Compound, Symmetry, System, Method, Remark, Result
MgGeSbAs, I2₁2₁2₁, -, PET-OMAD-S (machine-learned potential), -, atomic volume 27.7 A^3/atom
LaSbO₄ (lanthanum orthoantimonate), C2/c, "(001) facet, 4.1 Å film", r²SCAN+D4, -, surface energy σ 0.91 J m⁻²
MoSSe, Pmmn, "sheet, 1 layer", r²SCAN+D3(BJ)-ATM, -, cleavage energy Ecl 0.31 J m⁻²
(10-11) Sc₄HfAl₂ surface, R-3m, 8.2 Å film, HSE06, -, work function φ 2.82 eV
(010) ordered Zr₀.₆Ti₀.₄N surface, Immm, 8.9 Å film, r²SCAN+D3(BJ)+SOC, -, work function φ 2.17 eV
(11-20) BaCdOS surface, P6₃mc, 4.2 Å film, HISS, -, calculated direct band gap 3.862 eV
SrPt2GaAl, I-4m2, "Co substituting for Pt, 1 in 10", r²SCAN, -, a-axis lattice constant 4.221 Å; cell length c 11.03 Å; average distance from the impurity site to the 5 nearest atoms 2.447 Å; relative change in mean atomic volume -1.443 %
kotulskite (palladium monotelluride), -, -, r²SCAN, -, DOS within ~0.4 eV of EF 0.505 states/eV per atom
LiMgPdSn, F-43m, -, r²SCAN, -, DOS within ~0.4 eV of EF 0.257 states/eV per atom
Ag₃AuCu₂Ga₄, Amm2, -, r²SCAN, -, mean separation ⟨d⟩ between gold and its 10 closest neighbors 2.785 Å
HfTa5C6, P4/mmm, "neutral C vacancy (site 4 of 4), 48-atom cell", HSE06, -, DOS within ~0.4 eV of EF 0.249 states/eV per atom
Ta₄Co₇IrAl₄, Amm2, middle pair, PBEsol+DMFT, -, largest lasting magnetic moment of any d shell in the paramagnetic regime 0.684 Bohr magnetons; highest instantaneous on-site magnetic moment of the d electrons 1.503 Bohr magnetons
(110) HgPb₂Br₄ surface, C2/m, 4.2 Å film, r²SCAN, -, ionization potential 6.64 eV
(10-10) CaCuAs surface, P-62m, 11.7 Å film, LDA, doubtful: it includes the strain energy of another functional's geometry, surface energy σ 1.12 J m⁻²
(100) Mn₂Hg₅ surface, P4/mbm, 14.6 Å film, HSE06, -, magnetic moment per atom 1.28 μB per atom
Ag₄Sc₄Cd₃InAl₄, Immm, -, PET-MAD-S 1.6 (machine-learned potential), -, heat of formation -0.25 eV/atom